First-principles data

DFT-PBEsol predicts that O_i defect in an MIM stack, Ru(0001)/a-Al2O3/Ru(0001) (in the electrode, 3.5 Å from interface 1, 10.5×10¹³ cm⁻²) (remark: one site in one model) has a QTAIM atomic charge of O of -0.94 e. DFT-HSE06 gives interstitial O in a Mo(110)/m-HfO2(010)/Mo(110) stack (in the electrode, 3.4 Å from interface 1, 9.4×10¹³ cm⁻²) (remark: one site in one model) a QTAIM atomic charge of O of -1.30 e. DFT-PBEsol predicts that O substituting for N in a TaN(001)/monoclinic HfO2(001)/TaN(001) stack (topmost electrode plane facing the oxide at interface 1, 5 Ta ligands, N_s = 7.5×10¹³ cm⁻²) (remark: one site in one model) has a QTAIM atomic charge of O of -1.31 e. LAK predicts that interstitial O in a stack of monoclinic HfO2(010) between TiN(001) electrodes with 7.5 extra O per nm² (9.4×10¹³ defects/cm² in the electrode's outermost atomic layer at interface 2) (remark: one site in one model; the defect moves or rebonds away from this site) has a QTAIM atomic charge of O of -1.31 e. LAK gives interstitial O in a stack of amorphous Al2O3 between Mo(110) electrodes with 6.2 more O per nm² (3.3 Å inside the electrode from interface 1, 8.9×10¹³ per cm²) (remark: one site in one model) a QTAIM atomic charge of O of -1.32 e. r2SCAN+rVV10 gives O on P's site in zinc-blende InP (F-43m) a Bader charge of the O atom in charge state +1 of -1.25 e, a Bader charge of the O atom in charge state 0 of -1.27 e and a Bader charge of the O atom in charge state -1 of -1.28 e. DFT-PBEsol predicts that O on N's site in a stack of orthorhombic Hf0.5Zr0.5O2 between TiN(111) electrodes with 5.6 more O per nm² (1.1 Å inside the electrode from interface 1, at a site bonded to 6 Ti, 6.3×10¹³ per cm²) (remark: one site in one model) has a QTAIM atomic charge of O of -1.41 e. DFT-r2SCAN gives interstitial O in diamond-cubic Ge (Fd-3m) a Bader charge of the O atom in charge state 0 of -1.27 e. DFT-r2SCAN predicts that the point defect O_{i} in Al7BN8 (Cm, #8) (alloy with an ordered atomic arrangement) (remark: the guest may have taken a host atom's site) has a Bader charge of the O atom in charge state +1 of -1.74 e and a Bader charge of the O atom in charge state 0 of -1.76 e. DFT-PBEsol predicts that O on N's site in a stack of amorphous HfO2 and amorphous SiO2 between TiN(001) electrodes with 1.7 more O per nm² (in the electrode's outer plane at interface 1 (with the amorphous HfO2), at a site bonded to 5 Ti, 8.6×10¹³ per cm²) (remark: one site in one model) has a QTAIM atomic charge of O of -1.32 e. DFT-HSE06 gives Zr on W's site beside O on Se's site in free-standing monolayer 2H-WSe2 (remark: such sites, shapes and spins missed their lab check) an atomic charge of O by Bader partitioning, total charge -1 of -1.21 e, a spin magnetic moment per supercell, charge state -2 of 0.0 μ_B, a nearest-neighbor distance of the Zr atom (to O) in the -2 charge state of 2.14 Å, an atomic charge of Zr by Bader partitioning, total charge -2 of 1.88 e, a nearest-neighbor distance of the O atom (to W) in the -2 charge state of 2.04 Å and an atomic charge of O by Bader partitioning, total charge -2 of -1.21 e. DFT-HSE06 predicts that O_i defect in an MIM stack, Pt(111)/a-SiO2/Pt(111) (in the electrode, 3.9 Å from interface 1, 9.9×10¹³ cm⁻²) (remark: one site in one model; run without spin) has a QTAIM atomic charge of O of -0.82 e. LAK gives O_i defect in an MIM stack, W(110)/a-HfO2/W(110) (in the electrode, 3.4 Å from interface 1, 8.8×10¹³ cm⁻²) (remark: one site in one model) a QTAIM atomic charge of O of -1.38 e. DFT-r2SCAN predicts that O on Ge's site in GeSi3 (P-4m2) (an ordered alloy) (remark: may be far off, from a poor partition) has a Bader charge of the O atom in charge state 0 of -1.70 e and a Bader charge of the O atom in charge state -1 of -1.71 e. DFT-PBEsol predicts that O in place of N in the a-ZrO2 stack between TiN(001) electrodes (topmost electrode plane facing the oxide at interface 1, 5 Ti ligands, N_s = 8.6×10¹³ cm⁻²) (remark: one site in one model) has a QTAIM atomic charge of O of -1.35 e. DFT-r2SCAN predicts that O on N's site in BN (F-43m) has a Bader charge of the O atom in charge state +1 of -1.57 e. r2SCAN+rVV10 predicts that the point defect O_{Sb} in cubic GaSb (remark: this charge state isn't settled) has a Bader charge of the O atom in charge state -1 of -1.29 e. r2SCAN+rVV10 gives the point defect O_{As} in In3AlAs4 (P-43m, #215) (alloy with an ordered atomic arrangement) a Bader charge of the O atom in charge state +1 of -1.47 e and a Bader charge of the O atom in charge state -1 of -1.52 e. r2SCAN+rVV10 gives the point defect O_{Sb} in zincblende AlSb a Bader charge of the O atom in charge state +1 of -1.72 e, a Bader charge of the O atom in charge state 0 of -1.84 e and a Bader charge of the O atom in charge state -1 of -1.83 e. DFT-r2SCAN predicts that the point defect O_{N} in α-Si3N4 (substitutional on Wyckoff letter c (multiplicity 6), silicon coordination number 3, mean neighbour distance 1.73 Å) has a Bader charge of the O atom in charge state +1 of -1.72 e and a Bader charge of the O atom in charge state -1 of -1.70 e. DFT-HSE06 predicts that an extra O atom at an interstitial site in a stack of amorphous Al2O3 between TaN(001) electrodes (in the electrode, 2.9 Å from interface 1, 8.0×10¹³ cm⁻²) (remark: one site in one model; the defect moves or rebonds away from this site) has a QTAIM atomic charge of O of -1.37 e. LAK gives O in place of N in the a-Ta2O5 stack between TiN(001) electrodes (interface 1, electrode-side interfacial plane, coordination 1 Ta + 5 Ti, 8.6×10^13 cm^-2) (remark: one site in one model) a QTAIM atomic charge of O of -1.46 e. DFT-HSE06 predicts that O substituting for C in a TaC(001)/monoclinic HfO2(001)/TaC(001) stack (in the electrode, 4.4 Å from interface 1, coordinated by 6 Ta, 7.5×10¹³ cm⁻²) (remark: one site in one model) has a QTAIM atomic charge of O of -1.47 e. DFT-HSE06 gives O substituting for C in a Ti3AlC(001)/monoclinic HfO2(001)/Ti3AlC(001) stack (in the electrode, 2.1 Å from interface 1, coordinated by 6 Ti, 7.5×10¹³ cm⁻²) (remark: one site in one model; run without spin) a QTAIM atomic charge of O of -1.59 e.